Simulation summary

| crystal | space group | system | method | remark | Si-29 contact hyperfine constant [MHz] | A_dip(²⁹Si) (A∥ = A_iso + 2A_dip) [MHz] |
|---|---|---|---|---|---|---|
| 4H-CSi | No. 186 | vanadium replacing silicon adjacent to phosphorus replacing carbon, 4H polytype, charge +1, spin 1/2, on the quasi-cubic site of C and the quasi-cubic site of Si, about Cs symmetry, nucleus: Si with 4 C at 1.86 to 1.89 Å, 3.22 Å from the atom with the most spin, mean of 2 alike | HSE06 | the isotropic part lacks core polarization | -8.65 | -0.86 |